First-principles data

crystal & space group & functional & result \\
\hline
cubic RuTi$_{3}$ & Pm-3n, no. 223 & TPSS & DOS within ~0.2 eV of E$_{F}$ 1.456 states/eV per atom \\
tetragonal AgAu$_{2}$Sn & P4/mmm, no. 123 & WC & DOS within ~0.2 eV of E$_{F}$ 0.278 states/eV per atom; Fermi velocity averaged over the Fermi surface 10.03 10⁵ m/s \\